First-principles data

Within DFT-r2SCAN, orthorhombic rubidium strontium fluoride RbSr2F6 (Fmmm, No. 69) is found to have an abs(C_Q) for Sr of 16.3 MHz and a highest nuclear quadrupole resonance frequency of strontium of 2.49 MHz.

monoclinic strontium beryllium hydride SrBe2H6 (C2/m, No. 12) was studied in DFT-r2SCAN, where its hole effective mass m_h* at 4° to the [101] axis equals 0.62 mₑ, its m_h* along b equals 1.7 mₑ and its hole effective mass m_h* at 12° to the [10−1] axis equals 1.9 mₑ.

tetragonal intermetallic HfPd4In3 (I4/mmm, No. 139) was studied in DFT-r2SCAN, where its shear modulus μ equals 45.9 GPa, its Young's modulus E equals 124 GPa, its Poisson's ratio equals 0.35, its density equals 11.2 g/cm^3, its bulk modulus B equals 141 GPa and its elastic anisotropy index Aᵁ equals 1.4.

rhombohedral scandium hafnium niobium nitride Sc3Hf4NbN8 (R-3m, No. 166) was studied in DFT-r2SCAN, where its interband part of Im ε(ω) at a photon energy of 0.5 eV equals 51, its interband part of Im ε(ω) at a photon energy of 0.75 eV equals 70, its interband part of Im ε(ω) at a photon energy of 1 eV equals 45, its interband part of Im ε(ω) at a photon energy of 1.25 eV equals 17, its interband part of Im ε(ω) at a photon energy of 1.5 eV equals 8.2 and its interband part of Im ε(ω) at a photon energy of 2 eV equals 2.5.